Calculated properties

compound; space group; case; theory; magnetic moment [μB per atom]
CuSn2ZnO4; Imm2; at 3 GPa; rev-vdW-DF2; 0.1